DFT results

Calculations on a Zn atom (bonded to 4 O; 3.77 Å from the defect) at an O vacancy holding two H (charge +2; as one H on metal and a hydroxyl; the missing O was bonded to 4 Zn; nearest metals Zn at 1.9 Å, Zn at 1.9 Å, Zn at 2.3 Å, Zn at 2.9 Å and Zn at 3.1 Å) in a-GaZnO (Ga:Zn = 1:5) with DFT (r2SCAN) (remark: not checked against measurements; a learned potential made the glass; without the cell's charged background, about 0.2 eV higher per unit of positive charge; with the core hole its sign may differ) yield an initial-state Zn 1s binding energy relative to the average for zinc in the defect-free film of 0.18 eV and an initial-state zinc 1s core-electron binding energy minus that of the same atom without the defect of 0.01 eV.

With DFT (r2SCAN), we obtain for a Zn atom (neighbours O at 1.93, 2.00 and 2.05 Å; H at 1.66 Å; nearest metal Zn at 2.92 Å; 1.66 Å from the defect) at an O vacancy holding two H (charge 0; as two H on metals; the missing O was bonded to 4 Zn; nearest metals Zn at 1.8 Å, Zn at 2.1 Å, Zn at 2.4 Å, Zn at 2.8 Å and Ga at 3.4 Å) in non-crystalline In–Ga–Zn oxide with [In]:[Ga]:[Zn] = 1:3:6 (remark: not checked against measurements; a learned potential made the glass; with the core hole its sign may differ) an initial-state Zn 1s binding energy relative to the average for zinc in the defect-free film of 0.56 eV and an initial-state zinc 1s core-electron binding energy minus that of the same atom without the defect of 0.72 eV.

With DFT (r2SCAN), we obtain for a Zn atom (bonded to 5 O; 3.80 Å from the defect) at an O vacancy holding one H (charge -1; as H on metal; the missing O was bonded to 2 Ga and 1 Zn; nearest metals Ga at 1.8 Å, Ga at 1.8 Å, Zn at 2.4 Å, Zn at 3.0 Å and Zn at 3.3 Å) in a-GaZnO (Ga:Zn = 1:1) (remark: not checked against measurements; a learned potential made the glass; metals trap two of the electrons; without the cell's charged background, about 0.2 eV higher per unit of positive charge; with the core hole its sign may differ) an initial-state Zn 1s binding energy relative to the average for zinc in the defect-free film of -0.48 eV and an initial-state zinc 1s core-electron binding energy minus that of the same atom without the defect of 0.05 eV.

Calculations on a Zn atom (bonded to 4 O; 3.05 Å from the defect) (the lower in shift of 2 such) at interstitial H (charge +1; as a hydroxyl; nearest metals In at 2.6 Å, In at 2.7 Å, In at 2.8 Å, Zn at 3.0 Å and In at 3.1 Å) in a-InZnO (In:Zn = 1:1) with DFT (r2SCAN) (remark: not checked against measurements; a learned potential made the glass; without the cell's charged background, about 0.2 eV higher per unit of positive charge; with the core hole its sign may differ) yield an initial-state Zn 1s binding energy relative to the average for zinc in the defect-free film of -0.33 eV and an initial-state zinc 1s core-electron binding energy minus that of the same atom without the defect of 0.10 eV.

With DFT (r2SCAN), we obtain for a Zn atom (bonded to 4 O; 3.89 Å from the defect) at two interstitial H from a split H2 (charge 0; as one H on metal and a hydroxyl; the metals nearest to either H are Zn at 1.6 Å, Zn at 2.4 Å, Zn at 2.5 Å, In at 2.6 Å and In at 2.7 Å) in amorphous In-Zn oxide (In:Zn = 1:5) (remark: not checked against measurements; a learned potential made the glass; includes a lasting rearrangement of the glass; with the core hole its sign may differ) an initial-state Zn 1s binding energy relative to the average for zinc in the defect-free film of -0.01 eV and an initial-state zinc 1s core-electron binding energy minus that of the same atom without the defect of -0.05 eV.

With DFT (r2SCAN), we obtain for a Zn atom (bonded to 6 O; to 4 O without the defect; 2.53 Å from the defect) at interstitial H (charge +1; as a hydroxyl; nearest metals Zn at 2.3 Å, Zn at 2.4 Å, In at 2.5 Å, Zn at 2.5 Å and Zn at 2.6 Å) in a-InZnO (In:Zn = 1:2) (remark: not checked against measurements; a learned potential made the glass; without the cell's charged background, about 0.2 eV higher per unit of positive charge; with the core hole its sign may differ) an initial-state Zn 1s binding energy relative to the average for zinc in the defect-free film of -0.20 eV and an initial-state zinc 1s core-electron binding energy minus that of the same atom without the defect of -0.10 eV.